When the reaction Mo(CO)6 → Mo(CO)5* + CO on hydroxylated (-111) surface of monoclinic HfO2 with terminal and bridging OH coverages of 2.3 and 2.3 nm⁻², respectively (1.31 nm² cell, gas at 10 Pa) is calculated with transition-state theory on ωB97M-V//r2SCAN+rVV10 (remark: r2SCAN+rVV10 missed its lab check on sticking probabilities; with estimated vibrations), the k_B T² d ln k/dT for the reaction from the adsorbed state at 250 °C is 1.28 eV, the log10 of the rate constant from the adsorbed state in s⁻¹ at 250 °C is 1.0, the log10(k_rev/s⁻¹) at 250 °C is 2.0 and the log10 of the fraction of impinging molecules that react at 250 °C is -8.5.
We ran transition-state theory on optB88-vdW//r2SCAN+rVV10 on tetrakis(dimethylamido)hafnium adsorbed on a full inhibitor layer of 1-hexene (bound by BuCHCH2 → C6H11* + ½ H2; 4.4 per nm²) on pristine Ru(0001) (1.57 nm² cell) (remark: not checked against measurements; with estimated vibrations) and found that its decadic logarithm of the molecular desorption rate constant in s⁻¹ at 150 °C is 9.0, its decadic logarithm of the molecular desorption rate constant in s⁻¹ at 250 °C is 10.9 and its decadic logarithm of the molecular desorption rate constant in s⁻¹ at 350 °C is 12.2.